Calculated properties

PBEsol run on La2NdYPd4 [Cm] finished: crystallographic density Dx = 8.301 g/cc, average nearest-neighbor distance = 2.947 Å, length of lattice vector a = 7.674 Å, unit cell dimension b = 9.085 Å, c = 5.708 Å, conventional unit cell angle β = 109.7 degrees
r2SCAN run on AgAl2O3I [Cm] finished: crystallographic density Dx = 4.993 g/cc, average nearest-neighbor distance = 1.987 Å, length of lattice vector a = 10.73 Å, unit cell dimension b = 3.266 Å, c = 6.488 Å, conventional unit cell angle β = 100.1 degrees